Simulation summary

LAK on r2SCAN geometries predicts that an In atom (bonded to 5 O; to 6 O without the defect; 2.55 Å from the defect) at an O vacancy (charge 0; the missing O was bonded to 2 In and 1 Ga; nearest metals Ga at 1.6 Å, In at 1.7 Å, In at 2.5 Å, In at 3.5 Å and In at 3.5 Å) in amorphous InGaZnO4 (cooled at 270 K/ps) (remark: such values missed their lab check, which had only other elements; a learned potential made the glass) has a C_Q(¹¹⁵In) of 272 MHz.